DFT results

| Formula | Symmetry | Method | Result |
|---|---|---|---|
| La$_2$MgCu$_2$ | P4/mbm | GGA-PBE | ΔH$_f$ -0.20 eV per atom |
| EuCd(CO$_3$)$_2$ | R$\bar{3}$ | r²SCAN+U, with Eu²⁺ and U = 5 eV | r2SCAN+U band gap including 4f electrons 2.09 eV |